When KTaO3 (Pm-3m) is calculated with r²SCAN+rVV10, the cohesive energy per atom is 6.55 eV per atom.

When Nb2K3AsSe11 (Cc, No. 9) is calculated with r²SCAN+rVV10, the cohesive energy per atom is 3.74 eV per atom.

We ran r²SCAN+rVV10 on potassium periodate (KIO4) (I4_1/a, No. 88) and found that its cohesive energy per atom is 3.10 eV per atom.

When NaCl-type sodium iodide (r2SCAN+rVV10 optimized structure) is calculated with RPA, the cohesive energy per atom is 2.64 eV per atom. Experimentally, it has a cohesive energy of 2.606 eV per atom.

We ran r²SCAN on antimony telluroiodide (SbTeI) (C2/m, No. 12) and found that its cohesive energy per atom is 2.29 eV per atom.

When beta-lithium gallium oxide is calculated with r²SCAN+rVV10, the cohesive energy per atom is 4.84 eV per atom.

We ran diffusion Monte Carlo on rock-salt SrS (Fm-3m) (on the r2SCAN+rVV10 structure) and found that its cohesive energy per atom is 4.73 eV per atom. In the lab, SrS (Fm-3m) shows a cohesive energy of 226 kcal/mol (298 K).

When hexagonal Laves phase Os2Y is calculated with r²SCAN+rVV10, the cohesive energy per atom is 7.49 eV per atom.

When Heusler LiPd2Ge (Fm-3m) is calculated with r²SCAN, the cohesive energy per atom is 4.00 eV per atom.

When rock-salt ytterbium monoselenide (Fm-3m, No. 225) is calculated with r²SCAN, the cohesive energy per atom is 4.54 eV per atom.

We ran r²SCAN on cuprostibite (dicopper antimonide) and found that its cohesive energy per atom is 3.41 eV per atom.

When Ti3GeC2 (P63/mmc) is calculated with r²SCAN, the cohesive energy per atom is 6.47 eV per atom.